Simulation summary

Calculations on HfPtGa in P-62c (r2SCAN structure) with r2SCAN meta-GGA yield a (ρ₀λ)_a, constant mean free path of 84.6 ×10⁻¹⁶ Ω m², a resistivity–mean free path product for transport along c, constant-λ approximation of 19.1 ×10⁻¹⁶ Ω m² and a ρλ product (constant mean free path, from the direction-averaged conductivity) of 39.5 ×10⁻¹⁶ Ω m². Calculations on a Ga atom (neighbours O at 1.84, 1.85, 1.85 and 1.90 Å; nearest metal Zn at 2.99 Å) in amorphous phase of In-Ga-Zn-O with 5:1:3 cation stoichiometry (defect-free, quenched sample 4) with r²SCAN ΔSCF (remark: not checked against measurements; a learned potential made the glass) yield a core-electron binding energy shift ΔCEBE of Ga 2p from the Ga mean in the defect-free film of -0.09 eV.